the gas-phase reaction Bi(SMe)3 → Bi(SMe)2 + SMe
functional: PBE0-D3(BJ)
Bi-S bond length to the leaving ligand in the reactant: 2.520 Å
total Wiberg-Mayer bond order to the leaving ligand: 0.91
relaxed force constant of the breaking bond: 152 N/m
total Bader charge of the departing ligand in the reactant complex: -0.37 e
electronic dissociation energy to unrelaxed fragments: 249 kJ/mol